Calculated properties

When the Pd-Ag compound Pd3Ag2 (space group P4/mmm) (+2% biaxial strain in the (001) plane) is calculated with LDA (VWN) (remark: doubtful), the DOS within ~0.2 eV of EF is 0.898 states/eV per atom.
When the Ir-Fe-Zn compound IrFeZn6 (space group Pmm2) is calculated with r²SCAN+rVV10 (remark: not the ground state), the magnetic moment is 0.29 Bohr magnetons per atom.